Calculated properties

Within r2SCAN, MnSbO2Cl (P21/c) is found to have a maximum local magnetic moment of 4.04 μB, a magnetization of 0.00 T and an energy advantage of parallel spin alignment over the best alternative arrangement of -19 meV per magnetic atom.

Within r2SCANh, alpha-Fe2O3 (R-3c) is found to have a maximum local magnetic moment of 3.86 μB, a magnetization of 0.00 T and an energy advantage of parallel spin alignment over the best alternative arrangement of -284 meV per magnetic atom. Experiment gives it an ordered moment of 4.9 μB (α, for Fe, 4.2 K) and a saturation magnetisation of 0.00314 T (hematite, weak moment from spin canting).

Ti4FeGe3 (I4/mcm) was studied in PBEsol, where its maximum local magnetic moment equals 1.75 μB, its magnetization equals 0.00 T, its abs(P(E_F)) equals 0.0 % and its energy advantage of parallel spin alignment over the best alternative arrangement equals -19 meV per magnetic atom.

IrF4 (Fdd2) was studied in r2SCAN, where its maximum local magnetic moment equals 0.45 μB, its magnetization equals 0.18 T and its energy advantage of parallel spin alignment over the best alternative arrangement equals 2 meV per magnetic atom.

CaMn2PtO6 (Cmmm) was studied in r2SCAN+U (remark: the magnetic order is undecided), where its maximum local magnetic moment equals 2.92 μB, its magnetization equals 0.65 T, its abs(P(E_F)) equals 56 % and its energy advantage of parallel spin alignment over the best alternative arrangement equals 3.7 meV per magnetic atom.

Within r2SCAN+rVV10, K2CrTe2 (C2/m) is found to have a maximum local magnetic moment of 3.67 μB, a magnetization of 0.26 T, an abs(P(E_F)) of 100 % and an energy advantage of parallel spin alignment over the best alternative arrangement of 7 meV per magnetic atom.

Within r2SCAN+U, Na6MnCl8 (Fm-3m) (remark: the magnetic order is undecided) is found to have a maximum local magnetic moment of 4.52 μB, a magnetization of 0.00 T and an energy advantage of parallel spin alignment over the best alternative arrangement of 0.0 meV per magnetic atom.

Within r2SCAN+U, α-PbCl2-type MnF2 is found to have a maximum local magnetic moment of 4.32 μB, a magnetization of 0.00 T and an energy advantage of parallel spin alignment over the best alternative arrangement of -11 meV per magnetic atom. In the lab, MnF2 (rutile, P42/mnm) shows an ordered moment of 5 μB (for Mn).

NaMn2SbTe (P3m1) was studied in r2SCAN+rVV10, where its maximum local magnetic moment equals 4.26 μB, its magnetization equals 0.00 T and its energy advantage of parallel spin alignment over the best alternative arrangement equals -244 meV per magnetic atom.

FeIrO3 (R3c) was studied in r2SCAN, where its maximum local magnetic moment equals 3.69 μB, its magnetization equals 0.00 T and its energy advantage of parallel spin alignment over the best alternative arrangement equals -121 meV per magnetic atom.

Within r2SCAN, KReCl4 (P4/mmm) is found to have a maximum local magnetic moment of 0.69 μB, a magnetization of 0.00 T and an energy advantage of parallel spin alignment over the best alternative arrangement of -141 meV per magnetic atom.

SrMnIrO6 (P-31c) was studied in r2SCAN, where its maximum local magnetic moment equals 2.41 μB and its magnetization equals 0.00 T.

Within r2SCAN, Cr3FeB2 (F222) is found to have a maximum local magnetic moment of 2.28 μB, a magnetization of 0.48 T, an abs(P(E_F)) of 23 % and an energy advantage of parallel spin alignment over the best alternative arrangement of -1 meV per magnetic atom.

Within r2SCAN+U, Mn7O8(AsO4) (F-43m) is found to have a maximum local magnetic moment of 4.34 μB, a magnetization of 1.58 T, an abs(P(E_F)) of 100 % and an energy advantage of parallel spin alignment over the best alternative arrangement of 20 meV per magnetic atom.

Within r2SCAN, Mn5Ir2PtN (P4/mmm) is found to have a maximum local magnetic moment of 3.29 μB, a magnetization of 0.00 T, an abs(P(E_F)) of 0.0 % and an energy advantage of parallel spin alignment over the best alternative arrangement of -307.7 meV per magnetic atom.

Within r2SCAN+U, LiCdVF6 (P-31c) (remark: the magnetic order is undecided) is found to have a maximum local magnetic moment of 1.54 μB, a magnetization of 0.21 T and an energy advantage of parallel spin alignment over the best alternative arrangement of 0.0 meV per magnetic atom.